rev-vdW-DF2 run on Ir(cyclo[CCHCHCHCH])(C2H4)2 adsorbed on Al/Ir-terminated IrAl(110) finished: shortest adsorbate-to-substrate Ir–Al bond distance = 2.45 Å, shortest bond between an Ir atom of the adsorbate and an Ir atom of the surface = 2.73 Å, shortest adsorbate-to-substrate C–Ir bond distance = 2.17 Å, shortest adsorbate-to-substrate C–Al bond distance = 2.09 Å, longest intra-adsorbate Ir-C bond length = 2.23 Å, length of the longest C-C bond within the adsorbed species = 1.50 Å